Compound; Symmetry; Functional; Result
YAg2IO6; R-3; r2SCAN shifted to the HSE06 gap; "refractive index at 589 nm (E ⊥ c) 2.07; real part of the refractive index for E ∥ c at 589 nm 2.03"
Ti2Cr4C3As3; C2/c; r²SCAN; net magnetic moment μ 0.00 μB per atom
C10H8HgI2N2S2; C2/c; r2SCAN+rVV10; energy separation ΔE to the next valence band 0.00 eV
orthorhombic LaPd₂Si; #63; r²SCAN; ρ × λ (worst axis) 15.5 ×10⁻¹⁶ Ω m²
Ni2In-type barium fluoride; -; r²SCAN; "Ba 5p orbital occupancy per atom 5.9; normalized first moment of the occupied Ba 5p projected density of states about the VBM -9.17 eV; F 2p orbital occupancy per atom 5.8; normalized first moment of the occupied F 2p projected density of states about the VBM -1.37 eV"
monoclinic Co₂O₁₂RuSr₆; #12; r2SCAN+U; "absolute value of the nuclear quadrupole coupling constant of ruthenium 30.6 MHz; highest pure quadrupole resonance frequency of ruthenium 9.16 MHz"
orthorhombic B₃FO₁₀Pb₆; #57; r²SCAN; "average Bader volume per Pb atom 25.2 Å^3; average Bader volume per B atom 1.7 Å^3; average Bader volume per O atom 15.3 Å^3; average Bader volume per F atom 20.1 Å^3"
rhombohedral Mg₃Pd₄; #148; r²SCAN; "colour parameter L* 83; a* 1; b* (CIELAB color) 6; C* (CIELAB color) 6"